Computed values

| compound | symmetry | functional | magnetization M [Bohr magnetons per atom] |
|---|---|---|---|
| Li₂Si₂O₅ | Ccc2 | r²SCAN | 0.00 |
| ScAl7N8 | Cm | r²SCAN | 0.00 |